Simulation summary

At the r2SCAN+rVV10 level, an O atom (bonded to H and C, and to W of the surface) of intact adsorbed MeOH on clean W(110) (coverage 0.88 per nm²) shows a bond length O-H of 0.97 Å, a bond length O-C of 1.45 Å, a bond length O-W (to the surface) of 2.22 Å and a height above the adsorbate-free surface's top heavy atom of 2.3 Å.
According to r2SCAN+rVV10, an O atom (bonded to H and C; donating an H bond to F) of intact adsorbed acetylacetone (enol) on fluorinated monoclinic HfO<sub>2</sub>(-111) surface (18.3 F/nm²) (coverage 0.76 per nm²) (remark: the surface is metastable, as it has a lower form; a bond of the surface opens) has a bond length O-H of 0.99 Å, a bond length O-C of 1.30 Å, a hydrogen-bond length from H to its acceptor (donated to F) of 1.75 Å and a height above the adsorbate-free surface's top heavy atom of 1.3 Å.
According to r2SCAN+rVV10, a surface O atom (bonded to H and Si, and to Hf of the adsorbate; donating an H bond to O; 0.4 Å below the adsorbate-free surface's top heavy atom; one of 2 alike) beside intact adsorbed HfI4 on amorphous SiO2 with 4.1 OH per nm² (coverage 0.69 per nm²) (remark: one small patch, and a learned potential made the glass; the surface is metastable, as it has a lower form) has a bond length O-H of 1.00 Å, a bond length O-Si of 1.63 Å, a bond length O-Hf (to the adsorbate) of 2.30 Å and a hydrogen-bond length from H to its acceptor (donated to O) of 1.57 Å.
According to r2SCAN+rVV10, an O atom (bonded to H and C, and to Zr of the surface; donating an H bond to O) of intact adsorbed MeOH on hydroxylated (-111) surface of monoclinic ZrO<sub>2</sub> with 4.5 bridging OH groups per nm² (coverage 0.75 per nm²) (remark: a bond of the surface opens) has a bond length O-H of 1.06 Å, a bond length O-C of 1.43 Å, a bond length O-Zr (to the surface) of 2.23 Å, a hydrogen-bond length from H to its acceptor (donated to O) of 1.45 Å and a height above the adsorbate-free surface's top heavy atom of 0.5 Å.
According to r2SCAN+rVV10, an O atom (in CHO2; bonded to H and C) of reacted HCOOH (split into CHO2 (on Rh) and H (on Rh)) on bare Rh(111) (coverage 1.01 per nm²) (remark: other products may be lower) has a bond length O-H of 0.97 Å, a bond length O-C of 1.33 Å and a height above the adsorbate-free surface's top heavy atom of 3.0 Å.
At the r2SCAN+rVV10 level, a surface O atom (bonded to H and 2 Al, and to Zr of the adsorbate; donating an H bond to O; 0.1 Å above the adsorbate-free surface's top heavy atom; one of 2 alike) beside the adsorbed product of the step O-H* + Zr(NMe2)4 → O-Zr(NMe2)3* + HNMe2 on hydroxylated α-Al2O3(0001), with 15.3 bridging OH per nm² (coverage 0.73 per nm²) (remark: the product may have lower forms) shows a bond length O-H of 0.97 Å, a shortest bond length O-Al of 1.85 Å, a longest bond length O-Al of 2.06 Å, a bond length O-Zr (to the adsorbate) of 2.44 Å and a hydrogen-bond length from H to its acceptor (donated to O) of 1.93 Å.
According to r2SCAN+rVV10, a surface O atom (bonded to H and 2 Zn; accepting an H bond from O; 0.2 Å above the adsorbate-free surface's top heavy atom; one of 2 alike) beside reacted InMe3 (split into C2H6In (on O) and CH3 (on Zn)) on hydroxylated wurtzite ZnO(0001) (5.6 bridging OH/nm²) (coverage 0.92 per nm²) (remark: the slab has an unscreened polarization field; other products may be lower) has a bond length O-H of 0.96 Å, a shortest bond length O-Zn of 2.05 Å, a longest bond length O-Zn of 2.06 Å and a hydrogen-bond length from H to its acceptor (accepted from O) of 2.09 Å.
At the r2SCAN+rVV10 level, a surface O atom (bonded to H, and to Si of the adsorbate; donating an H bond to O; 0.4 Å above the adsorbate-free surface's top heavy atom) beside reacted Si2H6 (split into SiH3 (on Si) and H4OSi (with OH from the slab, with no bond to the surface)) on silicon (100) surface (2×1) whose dimers each carry one hydrogen atom and one OH group, with all the groups on the same side of the row (coverage 0.85 per nm²) (remark: other products may be lower) shows a bond length O-H of 0.98 Å, a bond length O-Si (to the adsorbate) of 1.64 Å and a hydrogen-bond length from H to its acceptor (donated to O) of 1.77 Å.
According to r2SCAN+rVV10, an O atom (bonded to H and C; donating an H bond to O) of intact adsorbed tBuCOOH on Ru(0001), with a quarter layer of O in hcp hollows (2×2) (coverage 0.99 per nm²) has a bond length O-H of 1.00 Å, a bond length O-C of 1.31 Å, a hydrogen-bond length from H to its acceptor (donated to O) of 1.62 Å and a height above the adsorbate-free surface's top heavy atom of 2.2 Å.
According to r2SCAN+rVV10, an O atom (bonded to 2 H, and to Ru of the surface) of intact adsorbed H2O on RuAl(110) (clean surface) (coverage 1.00 per nm²) has a bond length O-H of 0.96 Å, a bond length O-Ru (to the surface) of 2.30 Å and a height above the adsorbate-free surface's top heavy atom of 2.4 Å.
At the r2SCAN+rVV10 level, a surface O atom (bonded to H and Ga, and to Ga of the adsorbate; 0.3 Å below the adsorbate-free surface's top heavy atom) beside the adsorbed product of the step O-H* + GaMe3 → O-GaMe2* + CH4 on OH-terminated β-Ga<sub>2</sub>O<sub>3</sub>(010) with 5.8 terminal and 5.8 bridging hydroxyls per nm² (coverage 0.73 per nm²) (remark: the product may have lower forms) shows a bond length O-H of 0.97 Å, a bond length O-Ga of 1.91 Å and a bond length O-Ga (to the adsorbate) of 2.00 Å.
According to r2SCAN+rVV10, a surface O atom (bonded to H and Si, and to Hf of the adsorbate; donating an H bond to O; level with the adsorbate-free surface's top heavy atom; one of 3 alike) beside intact adsorbed HfBr4 on (0001)-oriented 4H-SiC with a single OH attached to every outermost silicon atom (coverage 1.02 per nm²) (remark: an idealized termination) has a bond length O-H of 0.98 Å, a bond length O-Si of 1.69 Å, a bond length O-Hf (to the adsorbate) of 2.29 Å and a hydrogen-bond length from H to its acceptor (donated to O) of 2.23 Å.
According to r2SCAN+rVV10, an O atom (in OH; bonded to H, and to Si and Co of the surface) of reacted CF3COOH (split into OH (on Co and Si) and C2F3O (on Co and Si)) on adsorbate-free (111) surface of CoSi<sub>2</sub> with Si/Co/Si as its top three atomic layers (coverage 0.91 per nm²) (remark: other products may be lower) has a bond length O-H of 0.97 Å, a bond length O-Si (to the surface) of 1.71 Å, a bond length O-Co (to the surface) of 2.14 Å and a height above the adsorbate-free surface's top heavy atom of 1.3 Å.
At the r2SCAN+rVV10 level, a surface O atom (bonded to H and Al, and to Hf of the adsorbate; donating an H bond to Cl; 0.1 Å below the adsorbate-free surface's top heavy atom; one of 3 alike) beside intact adsorbed HfCl4 on AlN(0001) with 75% OH and 25% H<sub>2</sub>O on the top-layer Al sites (coverage 1.00 per nm²) (remark: the slab has an unscreened polarization field; the surface is metastable, as it has a lower form; at best metastable, as a reacted form is lower; a bond of the surface opens) shows a bond length O-H of 0.98 Å, a bond length O-Al of 1.77 Å, a bond length O-Hf (to the adsorbate) of 2.21 Å and a hydrogen-bond length from H to its acceptor (donated to Cl) of 2.10 Å.
At the r2SCAN+rVV10 level, an O atom (bonded to H and C, and to 2 Mo of the surface) of intact adsorbed hexafluoroacetylacetone (enol) on bare Mo(110) (coverage 0.89 per nm²) shows a bond length O-H of 0.98 Å, a bond length O-C of 1.46 Å, a shortest bond length O-Mo (to the surface) of 2.31 Å, a longest bond length O-Mo (to the surface) of 2.56 Å and a height above the adsorbate-free surface's top heavy atom of 2.0 Å.
At the r2SCAN+rVV10 level, an O atom (bonded to H and C; O-C 1.43 Å) of gaseous ethylene glycol (isolated molecule) shows a bond length O-H of 0.96 Å.